## Cu$_6$MgSi$_2$ (space group No. 123), Mg$_{\mathrm{i}}^{×}$, 36-atom cell
PBEsol results
density of states within about 0.4 eV of the Fermi level: 0.286 states/eV per atom

## SnSi$_2$Ge$_3$ (space group No. 36)
r2SCAN results
lattice constant a: 4.030 Å
lattice constant b: 21.08 Å
lattice constant c: 6.651 Å
density: 4.616 g/cm³
mean distance to the nearest neighbour: 2.431 Å
shortest distance between two atoms other than H: 2.376 Å